Calculated properties

rev-vdW-DF2 predicts that subsurface interstitial H under the Cu(111) surface (2.0 H atoms/nm², most stable site up to 2.15 Å deep) (remark: this method missed its lab check on pure metals) has a dissolution energy of hydrogen (reference: 0.5 H$_{2}$ gas, negative means exothermic) of 0.50 eV and an E − E(H on surface) of 0.70 eV.

scalar-relativistic r2SCAN gives a neutral Mn atom interacting with a neutral Co atom in vacuum (lowest-lying electronic state obtained) a HOMO level at 0.6 Å separation of -4.54 eV, a HOMO level at 0.7 Å separation of -4.30 eV, a HOMO level at 0.8 Å separation of -4.42 eV, a HOMO level at 0.9 Å separation of -3.53 eV, a HOMO level at 1 Å separation of -3.60 eV and a HOMO level at 1.1 Å separation of -3.68 eV.